{"compound": "gaseous GeH3(NMe2)", "system": "name: (dimethylamino)germane", "method": "ωB97X-D3(BJ)", "largest H–Ge–N bond angle [deg]": 112}
{"compound": "gaseous GeH3(NCO)⁻", "system": "doublet, anion of: (isocyanato)germane", "method": "ωB97X-D3(BJ)", "largest H–Ge–N bond angle [deg]": 160}